According to r2SCAN + Boltzmann transport with a constant mean free path, CaPtGe (Pnma) (r2SCAN structure, axes b < a < c) (remark: this method missed its lab check; the bands' parts of the mean Hall coefficient nearly cancel, so unequal scattering could change even its sign) has an apparent carrier density 1/(e·abs(⟨R_H⟩)) at 295 K of 13.8 ×10²² cm⁻³ and a Hall mobility at 295 K divided by the mean free path in nm of 0.260 cm²/Vs.

According to r²SCAN, a free-standing 1.75 nm thick (0001) film of MoP (P-6m2) (11 atomic layers, both faces Mo-terminated, with 5.5 H atoms/nm² adsorbed in an ordered layer on the top face, 300 K, current along [11-20], by projection on atomic spheres) has a ballistic conductance fraction on the H adatoms of 0.2 %, a layer-resolved ballistic conductance fraction (layer 1 from the top, Mo plane) of 21.1 %, a layer-resolved ballistic conductance fraction (layer 2 from the top, P plane) of 1.1 %, a layer-resolved ballistic conductance fraction (layer 3 from the top, Mo plane) of 14.4 %, a layer-resolved ballistic conductance fraction (layer 4 from the top, P plane) of 1.0 % and a layer-resolved ballistic conductance fraction (layer 5 from the top, Mo plane) of 12.4 %.

According to RPBE//r2SCAN+rVV10, the ligand transfer F* + Al(CH3)3 → CH3* + AlF(CH3)2, which hands CH3 to a top Zn atom (originally bonded to 5 F) on ZnF2 (110) (surface unit cell of 1.65 nm²) (remark: not checked against measurements) has an adsorption energy of the reactant in the initial state, negative when bound of -0.08 eV and an energy of reaction between the separated reactants and the separated products of 0.11 eV.

At the PBEsol ΔSCF on r2SCAN geometries level, a Ti atom (bonded to 2 O at 1.93 to 2.21 Å and 4 N at 2.02 to 2.25 Å; bonded to the added O; in the electrode's outer plane) at O on N's site (in the electrode's outer plane) in a stack of m-phase HfO2(010) film between TiN(001) contacts with 3.7 added oxygen atoms per square nanometer (remark: atoms' shifts narrowly missed their lab check; one small model of the interface) shows a change in the same atom's Ti 2p binding energy on introducing the defect of 0.02 eV, a Ti 2p initial-state shift referenced to the same atom without the defect of 0.09 eV and a Ti 2p chemical shift due to final-state effects, relative to the same atom in the defect-free system of -0.07 eV.

At the HSE06 level, Si_3≡Si• near SiO2 on Si0.75Ge0.25(001) strained to the Si lattice (0.8 Å into the Si0.75Ge0.25 from interface 2, total charge 0, reaction: Si• + H2O → Si-OH + H) (remark: one path at one site in one model; the bonds that change differ from those named; the released atom ends up bonded, not free; not checked against measurements) shows a transition-state energy relative to the isolated neutral dangling bond and gas-phase H2O of 1.05 eV and an energy of the reaction-path end point relative to the neutral dangling bond and H2O at infinite separation of 0.13 eV.

According to r²SCAN, Cu-Al divacancy in Cu3Al (Pmmn) (with the a axis shorter than b) (remark: this method missed its lab check on diffusion in compounds; its lowest form is 2 × Cu vacancy plus Cu on Al's site; a lower path may exist) has an activation energy for migration along [100] of 1.04 eV, an E_a for diffusion ∥ a, including the formation energy, stoichiometric material at 300 °C of 3.35 eV, a diffusion barrier along [100] with the lowest metastable state along the pathway as the energy zero of 0.81 eV, a saddle-point energy relative to the unreconstructed defect, along a of 0.89 eV, a migration energy along the b axis of 1.05 eV and a Q_b (formation plus migration), stoichiometric composition at 300 °C of 3.36 eV.

At the PBEsol on HSE06 geometries level, interstitial C in C (Fd-3m) (charge -1, spin 1/2, about C2v symmetry, nucleus: C with 4 C at 1.52 to 1.55 Å, 2.45 Å from the atom with the most spin, mean of 2 alike) shows an isotropic ¹³C hyperfine coupling constant of 16.5 MHz, a ¹³C anisotropic hyperfine parameter b (A∥ = a + 2b) of 1.03 MHz and a spin-up minus spin-down electron count in the atom's Voronoi cell of 0.004 electrons.

At the transition-state theory on r2SCAN+rVV10 with PBEsol's prefactor level, Ru(10-10) with a single Ru adatom (remark: this method missed its lab check on barriers; functionals disagree on its spin; the slab's magnetism may be an artefact) shows a rate constant k_hop(25 °C) per path, easiest direction of 290000 s⁻¹, a rate constant k_hop(100 °C) per path, easiest direction of 9e+06 s⁻¹, a rate constant k_hop(250 °C) per path, easiest direction of 4.6e+08 s⁻¹ and a rate constant k_hop(400 °C) per path, easiest direction of 4e+09 s⁻¹.